O-deficient site (V_O) with 2 H added, close to the a-Al2O3/a-In3GaZn2O8 interface, d_int = 6.7 Å (in a-In3GaZn2O8, from interface #2) by r²SCAN (remark: one site in one model; the defect moves or rebonds away from this site; a lower structure may be missing; the passivant doesn't stay bonded at the defect; an unsure charge correction; not checked against measurements) => interstitial-H binding energy (positive if bound) relative to 2 separate H_i 5.3 Å into amorphous In3GaZn2O8, Fermi energy at the a-In3GaZn2O8 VBM -1.82 eV, BE (positive if bound) vs. 2 separate interstitial H 5.3 Å into a-In3GaZn2O8, E_F at the a-In3GaZn2O8 gap centre -1.82 eV, energy gained by binding 2 separate interstitial H atoms from 5.3 Å into a-In3GaZn2O8 (positive if bound), E_F at the bottom of the a-In3GaZn2O8 conduction band -1.82 eV